At the r2SCAN meta-GGA level, Ni substituting for Al in BaCaCuAl in R3m (1 in 7) shows a lattice parameter a of 4.359 Å, a lattice parameter c of 24.12 Å, a mean dopant–neighbour distance over the 3 closest atoms of 2.489 Å and a volume change per atom of -1.424 %. At the r2SCAN meta-GGA level, Ag$_{6}$Zn$_{6}$Sn in C2/m (remark: doubtful: the cell's symmetry or starting geometry may have kept it from a lower structure) shows a lattice parameter a of 10.74 Å, a lattice constant b of 8.878 Å and a lattice parameter c of 5.142 Å. At the DFT (PBEsol) level, a neutral Nb-on-Fe antisite (site 1 of 4) in Y$_{3}$NbFe$_{8}$ in Cm (supercell size: 36 atoms) shows an average DOS within approximately ±0.4 eV of the Fermi level of 0.938 states/eV per atom, a degree of spin polarisation around E$_{F}$ of -12.30 %, a net spin magnetisation per cell of 32.62 μ_B and a maximum site-projected spin moment of 1.871 μ_B. At the r2SCAN meta-GGA level, Ge on the Bi site (9-fold site) in Ca$_{5}$Bi$_{3}$O in Fmmm (substituted fraction x = 1/12) shows a substitution energy E$_{sub}$ of 0.69 eV. At the DFT-LDA level, the (100) surface of Ti4MoIr3 in I4/mmm (8.8 Å film) shows an electron work function of 4.31 eV. At the DFT (PBEsol) level, a (100) slab of TaWAu (ca. 8 Å thick, outermost gold exchanged for copper) shows an electron work function of 4.20 eV. At the HSE06 hybrid DFT level, As substituting for Sn in La5AuSn2 in Pbam (1 in 8) shows a substitution energy E$_{sub}$ of -0.85 eV. According to HSE06 hybrid DFT, a neutral Ga-on-Au antisite (site 4 of 4) in MgAu$_{8}$Ga$_{2}$ in P$\bar{1}$ (supercell size: 33 atoms) has an average DOS within approximately ±0.4 eV of the Fermi level of 0.219 states/eV per atom.